With r²SCAN, we obtain for Tm<sub>2</sub>Co<sub>7</sub>B<sub>3</sub> (space group No. 191) an average partial charge on thulium by Bader partitioning of 1.58 e, an average partial charge on cobalt by Bader partitioning of -0.24 e and an average partial charge on boron by Bader partitioning of -0.48 e.
With r2SCAN+rVV10, we obtain for RbMnUTe3 (space group P21/m) an average partial charge on rubidium by Bader partitioning of 0.80 e, an average partial charge on manganese by Bader partitioning of 0.84 e, an average partial charge on uranium by Bader partitioning of 1.70 e and an average partial charge on tellurium by Bader partitioning of -1.11 e.